First-principles data

## TaIr (Pmma)
PBEsol + Boltzmann transport results
remark: the same calculation in r2SCAN missed its lab check; the phonons aren't converged; the lattice has imaginary phonons at 295 K in one or more functionals
electrical resistivity due to phonon scattering at 295 K, current along a: 45.5 μΩ cm
b-axis phonon-limited resistivity at 295 K: 25.2 μΩ cm
electron-phonon resistivity at 295 K along [001]: 25.6 μΩ cm
direction-averaged phonon-limited resistivity at 295 K: 29.8 μΩ cm

## single Zr atom adsorbed at a close-packed step of Ir(100)
r²SCAN+rVV10 results
total-energy difference, adatom at the base of the step minus adatom on the terrace: -0.452 eV

## In-Ga-Zn oxide (amorphous, 3:2:1 metal atomic ratio), Ga atom (with a share of the trapped electrons; neighbours O at 1.88, 1.89 and 1.98 Å; nearest metal Ga at 2.54 Å; 4.27 Å from the defect) at an O vacancy holding one H (charge -1; as H on metal; the missing O was bonded to 2 In and 2 Ga; nearest metals Ga at 1.7 Å, Ga at 1.9 Å, In at 2.9 Å, In at 3.4 Å and In at 3.4 Å)
DFT (r2SCAN) results
remark: a learned potential made the glass; it may ionize in a larger cell; metals trap two of the electrons, and in HSE06 such forms are almost never as stable as charge +1; includes a lasting rearrangement of the glass
excess s-electron population in the atomic sphere over that of the same atom in the absence of the defect: 0.10

## product complex of the gas-phase ligand exchange SiH3N(CH3)2 + Ga(CH3)3 → SiH2(CH3)(N(CH3)2) + GaH(CH3)2, spin multiplicity 1
PW6B95-D3(BJ)//ωB97X-D3(BJ) results
remark: not checked against measurements
ΔH_298 with respect to the isolated reactants: -87.4 kJ/mol